Simulation summary

Calculations on In₂Pd₄Y₃ in C2/m with DFT-r2SCAN yield a colour CIELAB (L*) of 75, a colour CIELAB (a*) of 5, a colour CIELAB (b*) of 8 and a colour CIELAB (C*) of 10.